Computed values

| crystal | symmetry | system | method | remark | result |
|---|---|---|---|---|---|
| Na2YTlBr6 | R3 | neutral Br vacancy (site 1 of 2), 40-atom cell | r2SCAN | - | mean outward displacement of first-shell atoms from the defect site -0.216 Å; largest displacement of a host atom 1.100 Å |
| SrLu₂O₄ | Cmcm | neutral Lu-on-Sr antisite defect, 28-atom cell, from the pure elements | r2SCAN | - | defect formation energy 0.8 eV |
| Ga2TeS | P63mc | sheet, 1 layer | rVV10 | - | hole effective mass mh* harmonically averaged over directions 0.176 m_0 |
| Ag₃GeS₄ | Pmn2₁ | - | PBEsol | without LO-TO splitting | top zone-centre optical mode 356 1/cm |
| BaRh₄Si₄ | I4/m | substitutional As impurity at the Si site, 1 in 12 | PBEsol | - | N(E) within ~0.4 eV of EF 0.334 states/eV per atom |
| Ca₂Mg₃Ir | P6₃/mmc | - | HSE06 | doubtful: it includes the strain energy of another functional's geometry | ΔEf -0.2 eV per atom |
| ZrSn₂PtSe₈ | C2 | freestanding sheet, 2 layers | rVV10 | - | conduction-band effective mass 0.65 m_0 |
| Y₃O₄Br | Cmcm | substitutional I impurity at the Br site, 16.7% I | CAM-B3LYP | - | calculated maximum bandgap in the neighbourhood of the Fermi energy 8.678 eV; calculated HOMO-LUMO gap 8.678 eV |
| Li2MgSi | F-43m | Pb substituting for Li (next to 4 Li and 4 Si), 1 in 32 | TASK | - | calculated maximum bandgap in the neighbourhood of the Fermi energy 0.710 eV; calculated HOMO-LUMO gap 0.000 eV |
| MnPd₄Al₅ | P4/mmm | - | LDA | doubtful: it includes the strain energy of another functional's geometry | ΔEf -0.8 eV per atom |
| Pd | Fm3̄m | Ti at a substitutional site, 1 in 27 | rMS-RPBEl | - | substitution energy E_sub -3.5 eV |
| BaUO₄ | Pbcm | neutral F interstitial defect, 24-atom cell, from the pure elements | PBEsol | - | defect formation energy -0.7 eV |
| Fe₅CoRh₂ | I4/mmm | - | PET-OMat-S (machine-learned potential) | - | transverse wave speed cT in a polycrystalline solid 2.901 km s⁻¹; Debye temperature ΘD from the average sound velocity 415.1 K |
| Np₂Pd₂In(100) surface | P4/mbm | 7.5 Å film | MGGAC | not the ground state | spin polarisation in the vicinity of the Fermi level 3.81 %; maximum atom-resolved spin moment 4.115 μB |
| HfTa₅Mo₆ | Immm | - | r²SCAN+SOC | - | N(E) within ~0.4 eV of EF 0.893 states/eV per atom |
| NbMo₂C₃ | P6̄2c | - | OFR2 | - | ΔEf -0.3 eV per atom |
| Au₈Ga₂Sb(110) surface | C2/m | 7.5 Å film | BEEF-vdW | doubtful | N(E) within ~0.2 eV of EF 0.277 states/eV per atom |
| MnPdNiGa(100) surface | I4̄m2 | 3.8 Å film | r²SCAN+SOC | - | surface energy σ 1.5 J m⁻² |
| TaVPt₁₄ | P4/mmm | neutral vacancy on the Pt sublattice (site 2 of 5), 32-atom cell, from the pure elements | SevenNet-l3i5 (machine-learned potential) | - | defect formation energy 0.6 eV |
| CaMnRuSi₂(100) surface | I4̄m2 | 7.9 Å film | HSE06 | - | magnetic moment 0.7 Bohr magnetons per atom |
| SrCaAuN | Cmcm | - | LDA | - | calculated electronic band gap 0.0 eV |
| SrBeAsH | P3m1 | (11-20) surface, 5.9 Å film | HSE06 | - | surface energy σ 0.8 J m⁻² |
| Pd₈In₂Bi | P4/mmm | neutral vacancy on the In sublattice, 33-atom cell | N12 | - | N(E) within ~0.4 eV of EF 0.654 states/eV per atom |
| ZrTa7C4 | P3m1 | - | r²SCAN+SOC | - | calculated electronic band gap 0.0 eV |